Computed values

Q: What does GGA-PBE give for a (10-10) slab of niobium subcarbide (P-3m1) (13.6-Å-thick slab)?
A: The surface formation energy is 3.06 J/m².